First-principles data

alpha-ZnP₂(101) surface (space group P4₃2₁2, no. 96) (terminated by ZnP over P) was studied in r2SCAN, where its surface formation energy equals 0.96 J/m². Within r2SCAN, orthorhombic Y₃Ag₃Ga₈(100) surface (space group Immm, no. 71) (terminated by Y₃Ag₃Ga₈ over Y₃Ag₃Ga₈) is found to have a surface formation energy of 1.12 J/m². Within r2SCAN, 2H-YCuO₂(101̄1) surface (terminated by half a plane of Y over O) is found to have an energy separation of unfilled surface states below the conduction-band bottom of 1.11 eV and a mean tensile surface stress (τ11 + τ22)/2 of 0.0 N/m. Within HSE06, the (100) surface of CoP2 (space group P21/c) (ending in P over Co, from the bulk band edges) is found to have an E_vac − E_CBM of 4.61 eV.